Simulation summary

substitutional defect As_Ga in an unsupported GaSe sheet one monolayer thick by dielectric-dependent range-separated hybrid r²SCAN (remark: such values missed their lab check) => E(+2/+1) - E_VBM 0.46 eV, E_CBM - E(+2/+1) 3.28 eV, (+2/+1) transition level referenced to vacuum -6.34 eV, E(+1/0) - E_VBM 1.08 eV, donor ionization energy (+1/0) 2.65 eV, (+1/0) transition level referenced to vacuum -5.71 eV
monoclinic arsenic(III) selenide, interstitial Pt (Pt_{i}) by G₀W₀@r²SCAN + r²SCAN+rVV10 relaxation energies (remark: a lower state may be missing; spin-orbit coupling matters here, and is left out; less sure for a partly filled d or f shell; not converged with the cell's size; not checked against measurements) => E(+2/0) - E_VBM 0.79 eV, E(0/−2) - E_VBM 1.79 eV